First-principles data

- ZrS [I4$_1$md, no. 109], W substituting for Zr, 1 in 18: hybrid DFT (HSE06) theoretical energy separation between the highest filled and lowest empty states 0.000 eV
- CaZrFe$_4$Si$_4$ [P4/mmm, no. 123], Zn substituting for Si (5-fold site), 1 in 16: hybrid DFT (HSE06) density of electronic states g(E) within roughly 0.4 eV on either side of the Fermi level 0.270 states/eV per atom, spin polarization around the Fermi energy 1.37 %, M$_{tot}$ per cell 28.23 μ_B, largest local magnetic moment (spin contribution) 2.728 μ_B